Within HISS, O vacancy with 2 added H atoms near the amorphous Al2O3/amorphous InGa3Zn2O8 interface (0.3 Å into the amorphous InGa3Zn2O8 from interface 1) (remark: one site in one model; shallow levels aren't counted; the passivant doesn't stay bonded at the defect; a nearby site is lower; a lower state of another sort isn't counted; includes a wider rearrangement of the stack; its depth differs with its charge) is found to have a stable charge state at the a-InGa3Zn2O8 VBM of 4 e and a most stable charge state when EF lies at the CBM of a-InGa3Zn2O8 of 2 e.
Within HISS, O vacancy with 2 added H atoms near the amorphous HfO2/amorphous InGa3Zn2O8 interface (0.1 Å into the amorphous HfO2 from interface 2) (remark: one site in one model; shallow levels aren't counted; the passivant doesn't stay bonded at the defect; includes a wider rearrangement of the stack) is found to have a stable charge state at the a-InGa3Zn2O8 VBM of 4 e and a most stable charge state when EF lies at the CBM of a-InGa3Zn2O8 of 2 e.